DFT results

F substituting for O in FrCuO in Cmcm (25% F) was studied in r2SCAN, where its cell length a equals 6.215 Å, its b-axis length equals 10.87 Å and its c-axis length equals 5.014 Å.
The (010) surface of Hf2TiN in Immm (8.1 Å film) was studied in r2SCAN, where its DOS within ~0.2 eV of E_F equals 0.678 states/eV per atom.
The point defect Fe_Pt (site 2 of 5) in VPt₁₂Pd₃ in P4/mmm (doped with 8.33% iron) was studied in LDA, where its DOS within ~0.4 eV of E_F equals 1.135 states/eV per atom, its spin polarization near E_F equals -8.53 %, its total spin moment m_s of the cell equals 4.676 Bohr magnetons and its largest atomic spin magnetic moment equals 3.153 Bohr magnetons.
A (110) film of Mn2Fe3Co2 (about 11 Å thick (on the ordered crystal's own axes), with Pt for the outermost Co) was studied in HSE06, where its magnetic moment per atom equals 2.7 μB per atom.
Within PBEsol, Cd substituting for Zn (12-fold site) in Sc2Cu2Zn3 in C2/m (1 in 12) is found to have a DOS within ~0.4 eV of E_F of 0.601 states/eV per atom.
A neutral Zn-on-Ag antisite in AgZn5 in P-62m (36-atom cell) was studied in r2SCAN+rVV10 (remark: doubtful), where its DOS within ~0.4 eV of E_F equals 0.192 states/eV per atom.
Within MEAM (force field), Pd₄Cu in I4/mmm is found to have a volume of 14 Å³/atom.
The neutral point defect V_Se in NaCrSe₂ in P3̄m1 (36-site supercell) was studied in LDA, where its total spin moment m_s of the cell equals 29 Bohr magnetons and its largest atomic spin magnetic moment equals 3.332 Bohr magnetons.
Within r2SCAN+rVV10, a (010)-oriented NiV₂O₆ surface in Amm2 (thickness t = 5.3 Å) is found to have an E_vac − E_VBM of 7.8 eV.
The point defect Pt_Pd (site 2 of 4) in MnFePd₂Ni₄ in Pm (doped with 12.5% platinum) was studied in PBEsol, where its DOS within ~0.4 eV of E_F equals 0.826 states/eV per atom, its spin polarization near E_F equals -22.28 %, its total spin moment m_s of the cell equals 38.6 Bohr magnetons and its largest atomic spin magnetic moment equals 3.571 Bohr magnetons.
Within HSE06, the (100) surface of CaCu2GeSe4 in I-42m (12.2 Å film) is found to have an E_vac − E_VBM of 5.6 eV.
Within r2SCAN+rVV10+SOC, the neutral point defect Bᵢ in Nb₂Mo₃ in R3̄m (Nb-rich limit, 35-atom supercell) (remark: doubtful: it includes the strain energy of another functional's geometry) is found to have a formation energy E_f of 1.1 eV.
The point defect Au_Ge in chalcopyrite ZnGeP₂ in I4̄2d (sublattice concentration 1/8) was studied in HSE06 (remark: doubtful: it includes the strain energy of another functional's geometry), where its substitution energy E_sub equals 2.8 eV.
Within AM05+U, a neutral Hg vacancy (site 1 of 3) in Hg3Zn2Se5 in Cm (30-atom cell) is found to have a calculated occupied-unoccupied gap of 0.000 eV.
Within PBEsol, a (110)-oriented ordered RuGe₀.₂₅Si₀.₇₅ surface in P4/mmm (thickness t = 6.2 Å) is found to have a work function φ of 4.9 eV.
Within HSE06, the point defect Pb_Sn in PtPd₉Sn₂ in P4/mmm (sublattice concentration 1/8) (remark: doubtful: it includes the strain energy of another functional's geometry) is found to have a substitution energy E_sub of 0.9 eV.